We ran GFN1-xTB (tight binding) on orthorhombic Ga5AlN6 (Pmm2) and found that its volume is 13 Å³ per atom.